Compound & System & Theory & Remark & Result \\
\hline
low-density non-crystalline InGaZnO$_4$ (mass density 5.53 g/cm³) & Ga atom (bonded to 4 O; 3.65 Å from the defect) at an O vacancy (charge +2; the missing O was bonded to 2 In and 2 Ga; nearest metals In at 2.3 Å, Ga at 2.5 Å, In at 2.6 Å, Ga at 3.0 Å and Ga at 3.3 Å) & r2SCAN & such values missed their lab check; a learned potential made the glass & ⁷¹Ga quadrupole coupling constant (C_Q) 22.7 MHz; electric field gradient asymmetry parameter 0.86 \\
amorphous In-Ga-Zn oxide (In:Ga:Zn = 1:3:2) & Ga atom (bonded to 4 O; 3.95 Å from the defect) at an O vacancy (charge 0; the missing O was bonded to 1 In, 1 Ga and 2 Zn; nearest metals Ga at 1.4 Å, Zn at 1.4 Å, In at 2.5 Å, Zn at 2.7 Å and Zn at 3.4 Å) & r2SCAN & such values missed their lab check; a learned potential made the glass & ⁷¹Ga quadrupole coupling constant (C_Q) 19.0 MHz; electric field gradient asymmetry parameter 0.56 \\
a-InGaZnO (In:Ga:Zn = 1:4:1) & Ga atom (bonded to 5 O; 3.35 Å from the defect) at an O vacancy (charge +2; the missing O was bonded to 1 In and 2 Ga; nearest metals Ga at 1.7 Å, Ga at 2.1 Å, In at 2.8 Å, Zn at 3.0 Å and Ga at 3.4 Å) & HSE06 on r²SCAN geometries & such values missed their lab check; a learned potential made the glass & ⁷¹Ga quadrupole coupling constant (C_Q) -9.6 MHz \\
Ga$_2$O$_3$ (amorphous) & Ga atom (bonded to 5 O; 3.06 Å from the defect) at interstitial H (charge -1; as a hydroxyl; nearest metals Ga at 2.6 Å, Ga at 2.6 Å, Ga at 2.8 Å, Ga at 2.9 Å and Ga at 3.1 Å) & HSE06 on r²SCAN geometries & such values missed their lab check; a learned potential made the glass; metals trap two of the electrons, and in HSE06 such forms are almost never as stable as charge +1; includes a lasting rearrangement of the glass & ⁷¹Ga quadrupole coupling constant (C_Q) -17.6 MHz \\